Simulation summary

Calculations on Ca2MnN2 [C2/m] with optB88-vdW yield a magnetic moment per atom of 0.00 μB/atom.

With r2SCAN meta-GGA, we obtain for tetragonal MnN ((001) plane strained biaxially by +0.8%) a magnetic moment per atom of 0.00 μB/atom.

Calculations on Cr2CoAl3 [P4/mmm] with HISS (remark: not the ground state; doubtful: it relaxed to a cell whose proportions differ from the given one's by over 8%) yield a magnetic moment per atom of 1.42 μB/atom.

Calculations on FeCo4Ga3 [P4/mmm] with DFT (PBEsol) yield a magnetic moment per atom of 0.66 μB/atom.

Calculations on RhCu [R-3m] (with the lattice vectors of PtCu) with BEEF-vdW yield a magnetic moment per atom of 0.23 μB/atom.

Calculations on Y3FeZn2 [P4/mmm] with r2SCAN meta-GGA yield a magnetic moment per atom of 0.25 μB/atom.

With AM05, we obtain for MnZn2CoSe4 [P-42m] (+1.5% uniaxial strain along [001], other dimensions held) a magnetic moment per atom of 0.94 μB/atom.

Calculations on MnIn4 [Im-3m] with HSE06 hybrid DFT yield a magnetic moment per atom of 0.00 μB/atom.

With DFT-LDA, we obtain for MnGa4 [Im-3m] (pressurized to 2 GPa) a magnetic moment per atom of 0.00 μB/atom.

With r²SCAN+rVV10, we obtain for MoAgNi2 [I-4m2] (with the lattice vectors of MoRuNi2) a magnetic moment per atom of 0.00 μB/atom.

With N12, we obtain for CrNi5 [Cmmm] a magnetic moment per atom of 0.27 μB/atom.

Calculations on ZrV3Ru4 [Im-3m] with HSE06 hybrid DFT yield a magnetic moment per atom of 0.40 μB/atom.

With MS-PBEl, we obtain for MnSnS4 [P2/m] (shear strain of +3% between the [010] and [001] directions) a magnetic moment per atom of 0.50 μB/atom.

With r2SCAN meta-GGA, we obtain for L12 Fe3Ga [Pm-3m] (shear strain of +4.5% between the [001] and [110] directions) a magnetic moment per atom of 1.82 μB/atom.

With DFT-LDA, we obtain for Co3GeAl2 [P4/mmm] a magnetic moment per atom of 0.00 μB/atom.

With r²SCAN+D3(BJ), we obtain for BaIr [R-3m] (pressurized to 4 GPa) (remark: doubtful) a magnetic moment per atom of 0.00 μB/atom.